First-principles data

1. Sn<sub>4</sub>S<sub>7</sub>Se (No. 156): PBE+D3(BJ) theoretical smallest valence-to-conduction band gap at the same k-point 1.207 eV